First-principles data

Al₂SeS (space group #187) | PBE+D3(BJ) | electron band mass: 0.81 m_e